r²SCAN + Boltzmann transport with a constant mean free path predicts that La₂InSi₂ (space group Pbam) (r2SCAN structure, axes c < a < b) (remark: this method missed its lab check; so anisotropic that a polycrystal's value can lie far from the mean) has a Hall carrier concentration nH at 295 K (from the magnitude of the mean RH) of 0.516 ×10²² cm⁻³ and a ratio of Hall mobility to mean free path (in nm) at 295 K of 3.69 cm²/(V s).
scalar-relativistic r²SCAN gives the Kr–Te pair (neutral atoms, isolated) (lowest electronic state found, spin-unrestricted) a ⟨S^2⟩ at 0.7 Å separation of 0.00, a ⟨S^2⟩ at 0.8 Å separation of 0.00, a ⟨S^2⟩ at 0.9 Å separation of 0.00, a ⟨S^2⟩ at 1 Å separation of 0.00, a ⟨S^2⟩ at 1.1 Å separation of 0.00 and a ⟨S^2⟩ at 1.2 Å separation of 0.00.
rev-vdW-DF2 predicts that adsorbed CHCN on Co(0001) (remark: this method missed its lab check) has a formation energy E_f with respect to gaseous CH₄, NH₃ and H₂ of 3.26 eV.
HSE06-D3//r²SCAN+rVV10 predicts that CF₂ on an a-HfO₂ surface with an OH density of 6.7 nm⁻² (coverage 0.84 per nm², reacted: CHF2 (with H from the surface, on Hf and O)) (remark: not checked against measurements; one small patch, and a learned potential made the glass; other products may be lower) has a reactive adsorption energy from the gas (negative if exothermic) of -3.02 eV.
r2SCAN gives an O atom (bonded to 3 In and 1 Ga at 2.04 to 2.38 Å) in InGaZnO₄ in the amorphous state (defect-free, quenched sample 5) (remark: such values missed their lab check; a learned potential made the glass) a nuclear quadrupole coupling constant C_Q of ¹⁷O of -1.18 MHz and a quadrupole asymmetry parameter η of 0.75.
RPBE//rev-vdW-DF2 gives the reaction CHC(O)CHC(C)O* → CC(O)CHC(C)O* + H* on Mo(111) a forward barrier Ea,fwd, referenced to the adsorbed reactant of 1.05 eV.
RPBE gives HBr adsorbed on the Ir(111)(2×2)-O surface with O in fcc hollows at 1/4 ML (coverage 0.98 per nm², intact) (remark: not checked against measurements; at best metastable, as a reacted form is lower in r2SCAN+rVV10) an E_ads (negative for stable adsorption) of -0.03 eV.
ωB97M-V//ωB97X-D3(BJ) predicts that the gas-phase ion-pair formation e⁻ + AlMe2(CF3) → AlMe2⁺ + CF3⁻ + e⁻ (remark: not checked against measurements) has a thermochemical threshold at 0 K of 7.86 eV.
DD-r²SCAN gives the nitrogen interstitial neighboring phosphorus substituting for carbon in 4H-SiC (in its lowest form at each charge) (remark: the pair may not be bound; not checked against measurements) a defect relaxation volume in charge state +2 at EF = E_VBM of 18.2 Å3, a relaxation volume for q = +2, EF at the CBM of 19.1 Å3, a linear strain dependence of the formation energy under in-plane biaxial tension on (001), defect charge +2, Fermi level pinned at the valence band edge of -755 meV/%, a strain sensitivity of the defect formation energy under [100] uniaxial tensile stress, signed minimum over orientations (q = +2, Fermi level at VBM) of -360 meV/% and a strain coefficient of the formation energy (tension positive) for uniaxial loading along [100] with free lateral relaxation, most positive over orientations, charge +2, Fermi level at EV of -197 meV/%.
HSE06 on r²SCAN+rVV10 geometries predicts that orthorhombic antipolar ZrO₂ (space group No. 61, Pbca) containing zinc on 6.25% of its cation sites and charge-balancing oxygen vacancies on 3.12% of its O sites (stress-free, one quasi-random Zr30Zn2O62 cell) (remark: not checked against measurements) has a relative energy with respect to the ferroelectric Pca2_1 phase of -2.3 meV per formula unit.
r2SCAN predicts that the hydrogen interstitial neighboring titanium substituting for silicon in β-Si₃N₄ (charge -2, Cs symmetry, local vibrational mode: the 6th highest of 7, mostly of atoms other than the defect's H, in a phonon gap) (remark: its lab check passed, but had no case like this) has a harmonic ¹⁴N → ¹⁵N isotope shift for an N atom 2.12 Å from the defect H atom of -6.2 1/cm.
r2SCAN predicts that Cu replacing Al at the Σ9 (221) symmetric tilt boundary about [11̄0] in CsCl-type RuAl (substituting for Al 1.7 Å from the boundary plane, one solute atom per 0.80 nm²) (remark: not checked against measurements) has a segregation energy relative to a substitutional site in bulk RuAl (negative = favorable segregation) of -0.37 eV.
HSE06-D3(BJ)//r²SCAN+rVV10 predicts that the etch step (*O)2SiF2 + HCl(g) + NH3(g) → (*O)SiClF2 + *OH + NH3(g) (HCl breaking the Si-O back bond, with NH3 as the proton's relay) on hydroxylated α-quartz SiO₂(0001) (9.7 geminal silanols/nm²) (1.44 nm² cell) (remark: the saddle covers only a later part of the step) has a calculated band gap of the thin slab at the transition state, including surface states of 7.09 eV.
HSE06-D3(BJ) on r²SCAN+rVV10 geometries predicts that an antiparallel bilayer of HfS2 on H-MoTe2 in AbA AcB stacking (sites lettered from the bottom, anions in capitals, strained to a common lattice) (remark: not checked against measurements; sensitive to the layer spacing, which this method didn't relax) has an energy difference ΔE with respect to the AbA BaC stacking order of 117.48 meV per unit cell.
HSE06-D3(BJ)//r²SCAN+rVV10 predicts that the reaction Al* + 3 F* + 3 HCOOH(g) → Al(HCOO)3(g) + 3 HF(g) at the added Al atom (originally bonded to 5 F) on α-AlF3(01-12) with one added AlF3 unit (1.92 nm² cell) (remark: r2SCAN+rVV10 missed its lab check on which materials etch) has an overall reaction energy per removed atom of 3.04 eV.
ωB97X-D3(BJ) predicts that gaseous MoO3⁺ (doublet, cation of: molybdenum trioxide) has a min. Mo-O distance (centre to ligand) of 1.642 Å, a longest Mo–O distance from the central atom to a ligand of 1.846 Å and an O–Mo–O valence angle of 107 °.